Calculated properties

Within MACE-MPA-0 (machine-learned potential), Ni$_{6}$AuCu$_{2}$Sn$_{3}$ [Immm, No. 71] (biaxial ε$_{∥}$ = +1%, (100) plane) is found to have an energy relative to the unstrained cell of 1.809 meV/atom and a mean in-plane stress, positive in tension of 2.041 GPa.